Calculated properties

compound & space group & case & method & remark & result \\
\hline
tetragonal Sc2Pd2Pb & P4/mbm & biaxially strained by -3% in the (110) plane & PET-OMAD-S (machine-learned potential) & - & E_strain 15.53 meV/atom; average in-plane stress (tensile positive) -4.567 GPa \\
monoclinic ordered MgHf0.5Zr0.5N2 & P2/m & biaxially strained by +2% in the (001) plane & HSE06 & doubtful & E_strain 12.85 meV/atom \\
In2Ga2AlSb5 & C2221 & -0.5% biaxial strain in the (001) plane & PBEsol & - & E_strain 0.388 meV/atom; average in-plane stress (tensile positive) -0.366 GPa \\
hexagonal SnMg2F6 & P-62m & -1% [0001] uniaxial strain & PET-OMat-S (machine-learned potential) & - & E_strain 0.359 meV/atom; applied uniaxial stress (σ > 0 for tension) -0.808 GPa \\
trigonal ordered Ba0.5Ca0.5AgAs & P-3m1 & uniaxial [11-20] strain of +1.5%, laterally clamped & PBEsol & - & E_strain 1.983 meV/atom; applied uniaxial stress (σ > 0 for tension) 1.901 GPa \\
r-TiAl2 & - & biaxially strained by +2% in the (001) plane & PET-OMAD-S (machine-learned potential) & - & E_strain 7.852 meV/atom; average in-plane stress (tensile positive) 3.922 GPa \\
orthorhombic Mn3Zn11 & Immm & biaxially strained by -2% in the (001) plane & MACE-MPA-0 (machine-learned potential) & - & E_strain 5.813 meV/atom; average in-plane stress (tensile positive) -3.252 GPa \\
trigonal TiSn3SSe7 & P3m1 & biaxially strained by +0.75% in the (0001) plane & rVV10 & - & E_strain 0.981 meV/atom; average in-plane stress (tensile positive) 0.797 GPa \\
MnSbS2Br & C2/m & -1% biaxial strain in the (001) plane & MACE-MPA-0 (machine-learned potential) & - & E_strain 1.031 meV/atom; average in-plane stress (tensile positive) -0.688 GPa \\
monoclinic ordered Ge0.875Si0.125 & Cm & +1.5% [100] uniaxial strain & r2SCAN & - & E_strain 2.341 meV/atom; applied uniaxial stress (σ > 0 for tension) 2.416 GPa \\
In4Al3NAs6 & R3m & +3% biaxial strain in the (0001) plane & PET-OMAD-S+D3(BJ) (machine-learned potential) & - & E_strain 16.44 meV/atom; average in-plane stress (tensile positive) 3.673 GPa \\
tetragonal InGa2 & I4/mmm & +1% [100] uniaxial strain & HSE06 & doubtful: differences from other cells or methods may come from unequal k-meshes, smearings or other settings & E_strain 0.489 meV/atom; applied uniaxial stress (σ > 0 for tension) -0.071 GPa \\
CsCl-type MnPd & - & biaxially strained by -3% in the (111) plane & SevenNet-l3i5 (machine-learned potential) & not the ground state & E_strain 20.29 meV/atom; average in-plane stress (tensile positive) -7.146 GPa \\
monoclinic CaSnCl4 & C2/m & biaxially strained by +2.4% in the (100) plane & r2SCAN+rVV10 & - & E_strain 4.515 meV/atom; average in-plane stress (tensile positive) 1.129 GPa \\
tetragonal Ni4Cu3Zn & I4/mmm & biaxially strained by -1.6% in the (100) plane & r2SCAN & - & E_strain 7.023 meV/atom; average in-plane stress (tensile positive) -6.513 GPa \\
LaAsO4 & I41/amd & -3% biaxial strain in the (001) plane & PBEsol & doubtful: two programs disagree under PBEsol & E_strain 17.17 meV/atom \\